At the RPA@PBEsol level, tetragonal rhodium cobalt arsenide Rh2CoAs (No. 139) (remark: doubtful: it includes the strain energy of another functional's geometry) shows an energy of formation of -0.16 eV/atom. According to r2SCAN meta-GGA, rhombohedral ordered Hf0.5Zr1.5ZnAl3 (No. 160) has an energy of formation of -0.56 eV/atom.